Relaxed structures from a DFT study of Mg at the (11-23)[1-100] symmetric tilt grain boundary in hcp Ru

They can include metastable forms and reference structures, such as a clean host or a free molecule. Learned potentials proposed many of the starting structures, and made any amorphous part.

A periodic cell (MgRu155), relaxed in r2SCAN with the first 21 atoms held:
156
Lattice="7.0255 -5.8839 0 7.0255 5.8839 0 0 0 26.038" pbc="T T T"
Ru 4.684 -3.165 0
Ru 9.367 -3.165 0
Ru 7.025 2.719 0
Ru 1.209 0.243 0.578
Ru 5.892 0.243 0.578
Ru 10.576 0.243 0.578
Ru 6.915 -2.147 1.208
Ru 4.573 3.737 1.208
Ru 9.257 3.737 1.208
Ru 6.079 -4.632 1.687
Ru 3.737 1.252 1.687
Ru 8.42 1.252 1.687
Ru 7.972 -4.632 24.351
Ru 5.631 1.252 24.351
Ru 10.314 1.252 24.351
Ru 7.135 -2.147 24.83
Ru 4.794 3.737 24.83
Ru 9.478 3.737 24.83
Ru 3.475 0.243 25.46
Ru 8.159 0.243 25.46
Ru 12.842 0.243 25.46
Ru 4.514 -1.29 2.03
Ru 9.198 -1.291 2.033
Ru 6.857 4.593 2.03
Ru 8.399 -3.756 2.557
Ru 6.056 2.127 2.556
Ru 10.74 2.126 2.558
Ru 2.163 -0.331 3.078
Ru 6.847 -0.331 3.079
Ru 11.53 -0.332 3.079
Ru 6.057 -2.785 3.592
Ru 3.715 3.098 3.593
Ru 8.399 3.099 3.593
Ru 6.854 -5.279 4.078
Ru 4.514 0.608 4.075
Ru 9.196 0.609 4.077
Ru 3.719 -1.873 4.537
Ru 8.403 -1.874 4.54
Ru 6.061 4.011 4.535
Ru 2.156 1.543 5.031
Ru 6.84 1.545 5.027
Ru 11.523 1.544 5.028
Ru 1.38 -0.924 5.525
Ru 6.063 -0.925 5.523
Ru 10.748 -0.929 5.528
Ru 6.847 -3.404 6.012
Ru 4.505 2.482 6.017
Ru 9.185 2.481 6.016
Ru 3.713 0.003 6.504
Ru 8.395 -0.004 6.509
Ru 13.082 -0.001 6.503
Ru 4.5 -2.48 6.992
Ru 9.186 -2.48 7.003
Ru 6.844 3.397 6.995
Ru 1.377 0.929 7.486
Ru 6.059 0.926 7.487
Ru 10.742 0.927 7.479
Ru 2.148 -1.541 7.979
Ru 6.836 -1.538 7.975
Ru 11.514 -1.541 7.978
Ru 6.05 -4.008 8.453
Ru 3.712 1.866 8.482
Ru 8.392 1.872 8.476
Ru 4.502 -0.61 8.933
Ru 9.184 -0.609 8.933
Ru 6.85 5.283 8.941
Ru 3.703 -3.093 9.41
Ru 8.388 -3.096 9.437
Ru 6.051 2.79 9.416
Ru 2.153 0.326 9.935
Ru 6.819 0.326 9.937
Ru 11.522 0.324 9.927
Ru 6.03 -2.118 10.446
Ru 10.716 -2.126 10.459
Ru 8.39 3.75 10.459
Ru 6.82 -4.649 10.904
Ru 4.505 1.308 10.976
Ru 9.197 1.296 10.984
Ru 3.723 -1.25 11.33
Ru 8.379 -1.225 11.31
Ru 6.049 4.625 11.335
Ru 4.527 -3.757 11.811
Ru 9.275 -3.755 11.842
Ru 6.91 2.153 11.808
Ru 10.573 -0.271 12.428
Ru 1.194 -0.241 12.434
Ru 5.896 -0.238 12.409
Mg 7.023 -2.869 13.02
Ru 4.705 3.158 13.035
Ru 9.334 3.159 13.001
Ru 3.474 -0.275 13.612
Ru 8.147 -0.244 13.631
Ru 12.851 -0.247 13.609
Ru 4.772 -3.76 14.196
Ru 9.517 -3.765 14.229
Ru 7.134 2.147 14.231
Ru 10.319 -1.255 14.708
Ru 5.665 -1.228 14.727
Ru 7.994 4.621 14.705
Ru 7.224 -4.655 15.136
Ru 4.847 1.293 15.056
Ru 9.538 1.304 15.062
Ru 3.329 -2.129 15.579
Ru 8.015 -2.122 15.595
Ru 5.654 3.747 15.58
Ru 2.522 0.321 16.113
Ru 7.226 0.323 16.102
Ru 11.892 0.322 16.104
Ru 5.657 -3.099 16.602
Ru 10.341 -3.095 16.627
Ru 7.994 2.787 16.621
Ru 4.862 -0.612 17.106
Ru 9.543 -0.613 17.106
Ru 7.195 5.28 17.099
Ru 7.996 -4.01 17.586
Ru 5.654 1.87 17.562
Ru 10.334 1.864 17.555
Ru 2.531 -1.545 18.061
Ru 7.209 -1.541 18.064
Ru 11.898 -1.544 18.06
Ru 3.304 0.924 18.558
Ru 7.988 0.923 18.552
Ru 12.668 0.926 18.552
Ru 4.861 -2.484 19.035
Ru 9.547 -2.483 19.046
Ru 7.203 3.394 19.043
Ru 0.966 -0.003 19.536
Ru 5.653 -0.006 19.529
Ru 10.335 0.001 19.535
Ru 7.201 -3.407 20.026
Ru 4.862 2.478 20.022
Ru 9.543 2.478 20.021
Ru 3.301 -0.931 20.511
Ru 7.986 -0.928 20.515
Ru 12.669 -0.927 20.514
Ru 2.527 1.542 21.01
Ru 7.209 1.543 21.012
Ru 11.893 1.542 21.007
Ru 5.647 -1.875 21.498
Ru 10.331 -1.873 21.502
Ru 7.99 4.01 21.503
Ru 7.195 -5.281 21.96
Ru 4.853 0.607 21.961
Ru 9.536 0.607 21.963
Ru 7.994 -2.785 22.446
Ru 5.651 3.098 22.445
Ru 10.336 3.098 22.445
Ru 2.521 -0.333 22.96
Ru 7.205 -0.332 22.959
Ru 11.889 -0.332 22.96
Ru 5.653 -3.757 23.481
Ru 3.311 2.125 23.48
Ru 7.995 2.126 23.482
Ru 4.852 -1.292 24.007
Ru 9.537 -1.292 24.011
Ru 7.194 4.592 24.011

A periodic cell (MgRu155), relaxed in r2SCAN with the first 21 atoms held:
156
Lattice="7.0255 -5.8839 0 7.0255 5.8839 0 0 0 26.038" pbc="T T T"
Ru 4.684 -3.165 0
Ru 9.367 -3.165 0
Ru 7.025 2.719 0
Ru 1.209 0.243 0.578
Ru 5.892 0.243 0.578
Ru 10.576 0.243 0.578
Ru 6.915 -2.147 1.208
Ru 4.573 3.737 1.208
Ru 9.257 3.737 1.208
Ru 6.079 -4.632 1.687
Ru 3.737 1.252 1.687
Ru 8.42 1.252 1.687
Ru 7.972 -4.632 24.351
Ru 5.631 1.252 24.351
Ru 10.314 1.252 24.351
Ru 7.135 -2.147 24.83
Ru 4.794 3.737 24.83
Ru 9.478 3.737 24.83
Ru 3.475 0.243 25.46
Ru 8.159 0.243 25.46
Ru 12.842 0.243 25.46
Ru 4.516 -1.286 2.031
Ru 9.2 -1.288 2.033
Ru 6.857 4.596 2.029
Ru 8.401 -3.75 2.558
Ru 6.06 2.134 2.558
Ru 10.743 2.132 2.558
Ru 2.166 -0.324 3.079
Ru 6.85 -0.324 3.078
Ru 11.533 -0.325 3.078
Ru 6.061 -2.78 3.595
Ru 3.72 3.107 3.593
Ru 8.401 3.107 3.592
Ru 6.859 -5.261 4.077
Ru 4.518 0.618 4.079
Ru 9.2 0.619 4.077
Ru 3.725 -1.862 4.538
Ru 8.409 -1.862 4.538
Ru 6.068 4.025 4.534
Ru 2.163 1.557 5.029
Ru 6.846 1.557 5.028
Ru 11.528 1.562 5.029
Ru 1.387 -0.907 5.526
Ru 6.072 -0.911 5.529
Ru 10.757 -0.909 5.525
Ru 6.852 -3.386 6.013
Ru 4.514 2.491 6.015
Ru 9.197 2.499 6.015
Ru 3.724 0.018 6.512
Ru 8.406 0.023 6.509
Ru 13.087 0.014 6.509
Ru 4.51 -2.461 6.995
Ru 9.188 -2.455 6.991
Ru 6.855 3.425 6.996
Ru 1.388 0.948 7.48
Ru 6.071 0.949 7.483
Ru 10.753 0.944 7.485
Ru 2.16 -1.523 7.985
Ru 6.845 -1.512 7.982
Ru 11.528 -1.518 7.979
Ru 3.722 1.898 8.446
Ru 6.065 -3.976 8.474
Ru 8.413 1.898 8.469
Ru 9.196 -0.585 8.947
Ru 6.856 5.304 8.936
Ru 4.517 -0.585 8.965
Ru 3.714 -3.065 9.423
Ru 8.395 -3.069 9.42
Ru 6.07 2.823 9.415
Ru 2.179 0.365 9.927
Ru 6.862 0.384 9.93
Ru 11.532 0.363 9.926
Ru 6.068 -2.126 10.449
Ru 10.728 -2.089 10.457
Ru 8.417 3.801 10.459
Ru 4.492 1.354 10.854
Ru 6.855 -4.566 10.968
Ru 9.194 1.302 10.988
Ru 6.043 4.676 11.336
Ru 8.415 -1.255 11.358
Ru 3.681 -1.222 11.368
Ru 4.585 -3.695 11.802
Ru 9.276 -3.718 11.81
Ru 6.954 2.257 11.803
Ru 1.199 -0.223 12.411
Ru 10.621 -0.238 12.403
Mg 5.868 -0.142 12.465
Ru 4.664 3.077 12.987
Ru 9.366 3.085 13.032
Ru 7.042 -2.826 13.066
Ru 8.146 -0.368 13.64
Ru 3.374 -0.36 13.724
Ru 12.822 -0.33 13.669
Ru 4.789 -3.791 14.22
Ru 9.472 -3.789 14.232
Ru 7.132 2.111 14.22
Ru 5.63 -1.311 14.734
Ru 10.329 -1.274 14.693
Ru 8.018 4.613 14.7
Ru 7.195 -4.652 15.067
Ru 4.834 1.228 15.072
Ru 9.524 1.238 15.065
Ru 3.302 -2.185 15.587
Ru 7.978 -2.17 15.57
Ru 5.63 3.701 15.571
Ru 7.193 0.294 16.106
Ru 11.876 0.287 16.12
Ru 2.499 0.301 16.151
Ru 5.641 -3.125 16.618
Ru 3.304 2.759 16.613
Ru 7.986 2.753 16.619
Ru 4.847 -0.636 17.11
Ru 9.527 -0.64 17.095
Ru 7.183 5.239 17.096
Ru 7.974 -4.044 17.575
Ru 5.641 1.843 17.568
Ru 10.319 1.835 17.576
Ru 2.518 -1.579 18.067
Ru 7.2 -1.575 18.057
Ru 11.883 -1.578 18.058
Ru 7.975 0.893 18.547
Ru 3.296 0.892 18.558
Ru 12.661 0.894 18.555
Ru 4.852 -2.509 19.045
Ru 9.537 -2.505 19.043
Ru 7.193 3.378 19.041
Ru 0.958 -0.022 19.534
Ru 5.643 -0.022 19.538
Ru 10.326 -0.023 19.532
Ru 7.192 -3.426 20.024
Ru 4.852 2.457 20.024
Ru 9.534 2.454 20.025
Ru 3.295 -0.948 20.516
Ru 7.98 -0.948 20.512
Ru 12.662 -0.948 20.515
Ru 2.519 1.525 21.009
Ru 7.203 1.523 21.007
Ru 11.886 1.524 21.009
Ru 5.642 -1.891 21.499
Ru 10.326 -1.891 21.499
Ru 7.984 3.992 21.498
Ru 7.19 -5.29 21.964
Ru 4.848 0.594 21.964
Ru 9.532 0.593 21.963
Ru 7.989 -2.795 22.445
Ru 5.647 3.09 22.445
Ru 10.331 3.088 22.446
Ru 2.516 -0.341 22.96
Ru 7.2 -0.341 22.959
Ru 11.883 -0.342 22.959
Ru 5.652 -3.765 23.482
Ru 3.309 2.12 23.483
Ru 7.993 2.119 23.481
Ru 4.85 -1.297 24.008
Ru 9.533 -1.297 24.008
Ru 7.192 4.587 24.007

A periodic cell (MgRu155), relaxed in r2SCAN with the first 21 atoms held:
156
Lattice="7.0255 -5.8839 0 7.0255 5.8839 0 0 0 26.038" pbc="T T T"
Ru 4.684 -3.165 0
Ru 9.367 -3.165 0
Ru 7.025 2.719 0
Ru 1.209 0.243 0.578
Ru 5.892 0.243 0.578
Ru 10.576 0.243 0.578
Ru 6.915 -2.147 1.208
Ru 4.573 3.737 1.208
Ru 9.257 3.737 1.208
Ru 6.079 -4.632 1.687
Ru 3.737 1.252 1.687
Ru 8.42 1.252 1.687
Ru 7.972 -4.632 24.351
Ru 5.631 1.252 24.351
Ru 10.314 1.252 24.351
Ru 7.135 -2.147 24.83
Ru 4.794 3.737 24.83
Ru 9.478 3.737 24.83
Ru 3.475 0.243 25.46
Ru 8.159 0.243 25.46
Ru 12.842 0.243 25.46
Ru 4.515 -1.293 2.032
Ru 9.198 -1.291 2.032
Ru 6.857 4.592 2.031
Ru 8.398 -3.758 2.556
Ru 6.056 2.126 2.557
Ru 10.739 2.124 2.557
Ru 2.162 -0.337 3.082
Ru 6.847 -0.332 3.077
Ru 11.528 -0.333 3.079
Ru 6.057 -2.787 3.591
Ru 3.714 3.097 3.594
Ru 8.398 3.102 3.591
Ru 6.853 -5.278 4.075
Ru 4.512 0.606 4.077
Ru 9.197 0.609 4.073
Ru 3.718 -1.872 4.538
Ru 8.4 -1.877 4.535
Ru 6.058 4.006 4.538
Ru 2.153 1.541 5.028
Ru 6.839 1.544 5.027
Ru 11.521 1.543 5.027
Ru 1.378 -0.929 5.525
Ru 6.06 -0.929 5.524
Ru 10.745 -0.935 5.529
Ru 6.842 -3.405 6.015
Ru 4.501 2.476 6.021
Ru 9.186 2.469 6.021
Ru 3.709 -0.003 6.506
Ru 8.392 -0.004 6.504
Ru 13.081 -0.004 6.503
Ru 4.498 -2.485 6.995
Ru 9.184 -2.48 6.986
Ru 6.84 3.397 6.988
Ru 1.37 0.926 7.48
Ru 6.052 0.917 7.482
Ru 10.74 0.926 7.486
Ru 2.141 -1.536 7.987
Ru 6.825 -1.547 7.97
Ru 11.512 -1.545 7.965
Ru 6.052 -4.017 8.472
Ru 3.701 1.866 8.482
Ru 8.394 1.865 8.468
Ru 4.502 -0.614 8.946
Ru 9.179 -0.618 8.936
Ru 6.845 5.278 8.948
Ru 8.374 -3.074 9.402
Ru 6.039 2.79 9.408
Ru 10.726 2.781 9.424
Ru 2.154 0.295 9.904
Ru 6.81 0.329 9.923
Ru 11.534 0.33 9.93
Ru 10.731 -2.101 10.41
Ru 6.046 -2.159 10.485
Ru 8.389 3.743 10.457
Ru 4.538 1.258 10.948
Ru 6.769 -4.663 10.96
Ru 9.201 1.291 10.98
Ru 3.698 -1.238 11.332
Ru 8.336 -1.191 11.296
Ru 6.03 4.591 11.343
Ru 4.534 -3.751 11.822
Ru 6.907 2.124 11.807
Mg 9.255 -3.732 11.851
Ru 1.197 -0.312 12.388
Ru 5.897 -0.272 12.421
Ru 10.576 -0.307 12.381
Ru 9.357 3.14 13.024
Ru 7.066 -2.732 13.05
Ru 4.745 3.124 13.104
Ru 3.46 -0.267 13.633
Ru 12.827 -0.26 13.61
Ru 8.165 -0.25 13.609
Ru 4.803 -3.735 14.228
Ru 7.148 2.153 14.235
Ru 9.553 -3.726 14.317
Ru 5.659 -1.255 14.702
Ru 10.347 -1.239 14.692
Ru 7.993 4.648 14.71
Ru 7.208 -4.591 15.04
Ru 4.877 1.269 15.076
Ru 9.547 1.296 15.069
Ru 3.32 -2.128 15.585
Ru 8.007 -2.129 15.584
Ru 5.671 3.752 15.601
Ru 2.535 0.325 16.118
Ru 7.219 0.331 16.11
Ru 11.899 0.331 16.104
Ru 5.666 -3.098 16.618
Ru 10.351 -3.089 16.633
Ru 8.005 2.79 16.621
Ru 4.866 -0.615 17.103
Ru 9.549 -0.603 17.1
Ru 7.205 5.278 17.106
Ru 7.994 -4.008 17.567
Ru 5.657 1.869 17.572
Ru 10.342 1.871 17.571
Ru 11.901 -1.55 18.06
Ru 2.535 -1.546 18.062
Ru 7.22 -1.546 18.055
Ru 3.308 0.924 18.558
Ru 7.993 0.926 18.555
Ru 12.676 0.926 18.555
Ru 4.868 -2.478 19.043
Ru 9.549 -2.481 19.047
Ru 7.208 3.405 19.044
Ru 0.973 0.001 19.535
Ru 5.657 0.001 19.535
Ru 10.339 0.002 19.535
Ru 7.206 -3.405 20.023
Ru 4.863 2.479 20.025
Ru 9.547 2.481 20.026
Ru 3.306 -0.929 20.514
Ru 7.987 -0.925 20.515
Ru 12.672 -0.927 20.512
Ru 2.53 1.543 21.01
Ru 7.214 1.544 21.009
Ru 11.897 1.542 21.009
Ru 5.65 -1.874 21.501
Ru 10.333 -1.873 21.501
Ru 7.991 4.01 21.501
Ru 7.197 -5.275 21.963
Ru 4.856 0.609 21.963
Ru 9.538 0.608 21.962
Ru 7.995 -2.785 22.446
Ru 5.653 3.099 22.446
Ru 10.337 3.097 22.446
Ru 2.522 -0.331 22.96
Ru 7.206 -0.332 22.961
Ru 11.889 -0.331 22.959
Ru 5.654 -3.757 23.482
Ru 3.312 2.126 23.482
Ru 7.995 2.127 23.482
Ru 4.853 -1.293 24.008
Ru 9.536 -1.293 24.01
Ru 7.195 4.592 24.01

A periodic cell (MgRu155), relaxed in r2SCAN with the first 21 atoms held:
156
Lattice="7.0255 -5.8839 0 7.0255 5.8839 0 0 0 26.038" pbc="T T T"
Ru 4.684 -3.165 0
Ru 9.367 -3.165 0
Ru 7.025 2.719 0
Ru 1.209 0.243 0.578
Ru 5.892 0.243 0.578
Ru 10.576 0.243 0.578
Ru 6.915 -2.147 1.208
Ru 4.573 3.737 1.208
Ru 9.257 3.737 1.208
Ru 6.079 -4.632 1.687
Ru 3.737 1.252 1.687
Ru 8.42 1.252 1.687
Ru 7.972 -4.632 24.351
Ru 5.631 1.252 24.351
Ru 10.314 1.252 24.351
Ru 7.135 -2.147 24.83
Ru 4.794 3.737 24.83
Ru 9.478 3.737 24.83
Ru 3.475 0.243 25.46
Ru 8.159 0.243 25.46
Ru 12.842 0.243 25.46
Ru 4.518 -1.291 2.032
Ru 9.202 -1.29 2.031
Ru 6.86 4.592 2.032
Ru 8.402 -3.76 2.561
Ru 6.06 2.128 2.558
Ru 10.743 2.128 2.555
Ru 2.169 -0.328 3.077
Ru 6.851 -0.331 3.08
Ru 11.535 -0.33 3.077
Ru 6.063 -2.785 3.595
Ru 3.723 3.099 3.595
Ru 8.406 3.102 3.591
Ru 6.864 -5.272 4.076
Ru 4.522 0.608 4.077
Ru 9.205 0.61 4.074
Ru 3.727 -1.87 4.538
Ru 8.412 -1.872 4.538
Ru 6.072 4.013 4.537
Ru 2.165 1.547 5.028
Ru 6.851 1.538 5.034
Ru 11.534 1.544 5.027
Ru 1.391 -0.932 5.53
Ru 6.074 -0.926 5.532
Ru 10.76 -0.925 5.526
Ru 6.858 -3.405 6.019
Ru 4.518 2.48 6.015
Ru 9.201 2.48 6.02
Ru 3.728 0 6.5
Ru 8.41 0.004 6.5
Ru 13.094 0.001 6.502
Ru 4.517 -2.486 7
Ru 9.2 -2.477 6.996
Ru 6.86 3.405 7.002
Ru 1.395 0.935 7.488
Ru 6.079 0.928 7.478
Ru 10.761 0.929 7.477
Ru 2.166 -1.543 7.976
Ru 6.86 -1.542 7.987
Ru 11.531 -1.536 7.976
Ru 6.071 -4.012 8.48
Ru 3.725 1.88 8.476
Ru 8.42 1.866 8.486
Ru 4.53 -0.605 8.931
Ru 9.208 -0.586 8.92
Ru 6.864 5.27 8.943
Ru 3.742 -3.087 9.428
Ru 8.406 -3.125 9.41
Ru 6.045 2.804 9.428
Ru 2.169 0.311 9.919
Ru 11.526 0.318 9.934
Ru 6.851 0.359 9.901
Ru 6.047 -2.139 10.434
Ru 10.791 -2.162 10.452
Ru 8.398 3.762 10.455
Ru 9.23 1.335 10.946
Ru 6.882 -4.591 10.978
Ru 4.536 1.28 10.975
Ru 3.734 -1.256 11.331
Ru 6.065 4.64 11.342
Mg 8.393 -1.294 11.394
Ru 9.287 -3.832 11.815
Ru 4.602 -3.733 11.822
Ru 6.938 2.128 11.808
Ru 1.207 -0.283 12.434
Ru 5.869 -0.254 12.434
Ru 10.598 -0.24 12.415
Ru 4.68 3.143 13.015
Ru 9.374 3.137 13.024
Ru 7.013 -2.825 13.071
Ru 3.467 -0.258 13.612
Ru 12.835 -0.231 13.614
Ru 8.013 -0.285 13.744
Ru 9.442 -3.75 14.221
Ru 4.776 -3.73 14.249
Ru 7.113 2.166 14.224
Ru 5.648 -1.256 14.703
Ru 10.283 -1.266 14.674
Ru 7.959 4.626 14.707
Ru 9.527 1.274 15.038
Ru 7.182 -4.611 15.102
Ru 4.837 1.291 15.066
Ru 3.283 -2.137 15.589
Ru 7.978 -2.149 15.591
Ru 5.63 3.753 15.581
Ru 2.501 0.326 16.106
Ru 7.184 0.328 16.123
Ru 11.855 0.319 16.101
Ru 5.631 -3.104 16.628
Ru 10.317 -3.1 16.617
Ru 7.978 2.787 16.617
Ru 4.839 -0.614 17.095
Ru 9.524 -0.616 17.096
Ru 7.176 5.268 17.104
Ru 7.973 -4.024 17.582
Ru 5.628 1.869 17.565
Ru 10.309 1.864 17.555
Ru 2.509 -1.551 18.059
Ru 7.192 -1.549 18.065
Ru 11.876 -1.546 18.059
Ru 3.287 0.922 18.552
Ru 7.97 0.918 18.556
Ru 12.65 0.921 18.552
Ru 4.842 -2.485 19.043
Ru 9.53 -2.484 19.043
Ru 7.187 3.397 19.043
Ru 0.952 -0.003 19.536
Ru 5.635 -0.003 19.533
Ru 10.318 -0.003 19.531
Ru 7.186 -3.41 20.026
Ru 4.846 2.474 20.022
Ru 9.53 2.476 20.022
Ru 3.288 -0.93 20.511
Ru 7.973 -0.931 20.513
Ru 12.656 -0.932 20.512
Ru 2.515 1.539 21.008
Ru 7.198 1.539 21.009
Ru 11.882 1.539 21.007
Ru 5.637 -1.876 21.5
Ru 10.321 -1.875 21.5
Ru 7.979 4.006 21.501
Ru 7.186 -5.281 21.962
Ru 4.845 0.605 21.961
Ru 9.529 0.606 21.962
Ru 7.985 -2.786 22.445
Ru 5.643 3.098 22.444
Ru 10.328 3.097 22.445
Ru 2.514 -0.334 22.959
Ru 7.198 -0.334 22.96
Ru 11.882 -0.334 22.96
Ru 5.649 -3.758 23.481
Ru 3.307 2.125 23.481
Ru 7.992 2.125 23.482
Ru 4.849 -1.293 24.009
Ru 9.533 -1.294 24.008
Ru 7.192 4.591 24.009

A periodic cell (MgRu155), relaxed in r2SCAN with the first 21 atoms held:
156
Lattice="7.0255 -5.8839 0 7.0255 5.8839 0 0 0 26.038" pbc="T T T"
Ru 4.684 -3.165 0
Ru 9.367 -3.165 0
Ru 7.025 2.719 0
Ru 1.209 0.243 0.578
Ru 5.892 0.243 0.578
Ru 10.576 0.243 0.578
Ru 6.915 -2.147 1.208
Ru 4.573 3.737 1.208
Ru 9.257 3.737 1.208
Ru 6.079 -4.632 1.687
Ru 3.737 1.252 1.687
Ru 8.42 1.252 1.687
Ru 7.972 -4.632 24.351
Ru 5.631 1.252 24.351
Ru 10.314 1.252 24.351
Ru 7.135 -2.147 24.83
Ru 4.794 3.737 24.83
Ru 9.478 3.737 24.83
Ru 3.475 0.243 25.46
Ru 8.159 0.243 25.46
Ru 12.842 0.243 25.46
Ru 4.518 -1.294 2.035
Ru 9.2 -1.293 2.027
Ru 6.855 4.597 2.032
Ru 8.399 -3.757 2.557
Ru 6.058 2.132 2.559
Ru 10.74 2.131 2.559
Ru 2.162 -0.33 3.077
Ru 6.847 -0.335 3.083
Ru 11.535 -0.329 3.077
Ru 6.059 -2.788 3.6
Ru 3.719 3.099 3.596
Ru 8.4 3.087 3.603
Ru 6.857 -5.277 4.078
Ru 4.512 0.608 4.075
Ru 9.198 0.61 4.082
Ru 3.722 -1.875 4.535
Ru 8.4 -1.872 4.528
Ru 6.067 4.008 4.537
Ru 2.158 1.546 5.029
Ru 6.844 1.54 5.038
Ru 11.527 1.536 5.037
Ru 1.386 -0.92 5.537
Ru 6.062 -0.928 5.516
Ru 10.757 -0.924 5.521
Ru 6.853 -3.406 6.031
Ru 4.507 2.482 6.016
Ru 9.19 2.476 6.019
Ru 3.713 0.002 6.514
Ru 8.401 -0.013 6.521
Ru 13.084 -0.006 6.516
Ru 4.505 -2.478 6.997
Ru 9.201 -2.451 6.957
Ru 6.846 3.399 7.007
Ru 1.378 0.893 7.463
Ru 6.044 0.937 7.487
Ru 10.764 0.936 7.491
Ru 6.826 -1.509 7.949
Ru 11.51 -1.555 7.993
Ru 2.152 -1.549 7.999
Ru 6.033 -4.036 8.47
Ru 3.747 1.85 8.478
Ru 8.396 1.875 8.479
Ru 4.514 -0.62 8.945
Ru 9.194 -0.571 8.923
Ru 6.859 5.277 8.948
Ru 3.709 -3.103 9.428
Mg 8.37 -3.121 9.399
Ru 6.05 2.78 9.43
Ru 6.843 0.316 9.936
Ru 11.519 0.316 9.936
Ru 2.167 0.277 9.989
Ru 6.022 -2.132 10.482
Ru 10.751 -2.145 10.477
Ru 8.391 3.734 10.474
Ru 6.801 -4.659 11.045
Ru 4.503 1.282 10.996
Ru 9.189 1.269 10.994
Ru 3.74 -1.265 11.343
Ru 6.033 4.615 11.339
Ru 8.378 -1.28 11.355
Ru 4.55 -3.748 11.819
Ru 9.219 -3.723 11.834
Ru 6.91 2.133 11.813
Ru 1.211 -0.263 12.43
Ru 5.895 -0.256 12.44
Ru 10.587 -0.271 12.422
Ru 6.992 -2.732 13.02
Ru 9.362 3.139 13.028
Ru 4.717 3.14 13.058
Ru 3.471 -0.263 13.615
Ru 12.843 -0.251 13.608
Ru 8.169 -0.25 13.6
Ru 4.792 -3.743 14.234
Ru 9.502 -3.745 14.217
Ru 7.135 2.141 14.233
Ru 5.634 -1.258 14.714
Ru 10.325 -1.254 14.706
Ru 7.982 4.629 14.71
Ru 7.198 -4.6 15.055
Ru 4.852 1.28 15.063
Ru 9.534 1.287 15.064
Ru 3.315 -2.132 15.584
Ru 8.005 -2.138 15.574
Ru 5.655 3.749 15.589
Ru 2.519 0.326 16.106
Ru 7.207 0.322 16.1
Ru 11.892 0.328 16.105
Ru 5.653 -3.1 16.619
Ru 10.333 -3.101 16.62
Ru 7.992 2.782 16.619
Ru 4.852 -0.612 17.104
Ru 9.538 -0.614 17.098
Ru 7.194 5.273 17.102
Ru 7.987 -4.013 17.562
Ru 5.647 1.87 17.566
Ru 10.33 1.869 17.567
Ru 2.524 -1.545 18.057
Ru 7.208 -1.546 18.055
Ru 11.891 -1.546 18.059
Ru 7.984 0.923 18.549
Ru 3.298 0.924 18.552
Ru 12.666 0.922 18.552
Ru 4.858 -2.482 19.042
Ru 9.541 -2.482 19.04
Ru 7.199 3.401 19.042
Ru 0.965 -0.001 19.532
Ru 5.648 -0.002 19.532
Ru 10.332 -0.001 19.531
Ru 7.198 -3.407 20.021
Ru 4.856 2.477 20.021
Ru 9.54 2.477 20.021
Ru 3.299 -0.929 20.511
Ru 7.982 -0.93 20.511
Ru 12.666 -0.929 20.511
Ru 2.524 1.541 21.007
Ru 7.207 1.541 21.006
Ru 11.891 1.541 21.007
Ru 5.644 -1.875 21.499
Ru 10.328 -1.874 21.5
Ru 7.986 4.009 21.499
Ru 7.193 -5.277 21.961
Ru 4.851 0.607 21.961
Ru 9.534 0.607 21.961
Ru 7.991 -2.786 22.444
Ru 5.65 3.098 22.444
Ru 10.333 3.098 22.444
Ru 2.519 -0.333 22.959
Ru 7.203 -0.332 22.958
Ru 11.887 -0.332 22.959
Ru 5.652 -3.757 23.48
Ru 3.31 2.126 23.481
Ru 7.994 2.127 23.48
Ru 4.852 -1.292 24.009
Ru 9.535 -1.293 24.008
Ru 7.194 4.592 24.009
